GGA-PBEsol gives the band of the rock of CH3 bonded to Si (the highest in wavenumber of 3 such; 3 modes per cell) at the reacting site after the step O-H* + SiMe3(NMe2) → O-SiMe3* + HNMe2 on α-cristobalite SiO2(101) with 2.4 OSiMe3 and 2.4 OH per nm² (1.6 nm² cell) (remark: not checked against measurements; one of several forms of this termination; the product may have lower forms) an I_IR per cell (E ⊥ surface) of 32 km/mol. r²SCAN+rVV10 predicts that the band of the antisymmetric C-H stretch of CH3 bonded to Ge (2 modes per cell) at the reacting site after the step SiH3CH3(g) → SiH3* + CH3* (at neighbouring atoms of two dimers in one row (bare Ge and bare Ge)) on otherwise H-terminated Si(001)-2×1 (2.4 nm² cell) (remark: not checked against measurements; the product may have lower forms) has an I_IR per cell (E ⊥ surface) of 0.4 km/mol. r²SCAN+rVV10 gives the band of the antisymmetric Al-F stretch of F bonded to two Al (mixed with the Al-F stretch of F bonded to two Al; the higher in wavenumber of 2 such; 2 modes per cell) on fluorinated α-Al2O3(0001), with 15.3 bridging F per nm² (1.4 nm² cell) (remark: not checked against measurements) an I_IR per cell (E ⊥ surface) of 65 km/mol. r²SCAN+rVV10 gives the band of the Hf-O stretch of O bonded to Hf and two Zn (mixed with the Zn-O stretch of O bonded to Hf and two Zn; skeletal bend at Zn bonded to four O; one mode per cell) at the reacting site after the step O-HfCl3* + H2O → O-HfCl2(OH)* + HCl (earlier: HfCl4 binds at O-H and loses Cl as HCl) on InGaZnO4 (amorphous, surface OH: 6.9 nm⁻²) (1.2 nm² cell) (remark: not checked against measurements; one small patch, and a learned potential made the glass; other bonds also changed, which the equation doesn't show; the product may have lower forms) an I_IR per cell (E ⊥ surface) of 48 km/mol. r²SCAN+rVV10 gives the band of the rock of NH2 bonded to two Si (one mode per cell) at the reacting site after the step N-H* + MoCl5 → N-MoCl4* + HCl on β-Si3N4(0001) (NH2: 6.0 nm⁻², NH: 6.0 nm⁻²) (1.5 nm² cell) (remark: not checked against measurements; other bonds also changed, which the equation doesn't show; the product may have lower forms; less sure, as it couples to atoms that were held) an I_IR per cell (E ⊥ surface) of 6.2 km/mol.